rev-vdW-DF2 run on bare (11̄02) surface of α-Al₂O₃, ordered monolayer of the carboxylic acid C9H18O2 (R-COOH → RCOO* + H*, R = octyl, H* on a surface anion), grafting density 4.11 molecules/nm², 1 per simulation cell (remark: this kind of calculation missed its lab check; such tilts were far too large) finished: θ_tilt of the chains (vs surface normal) = 46 °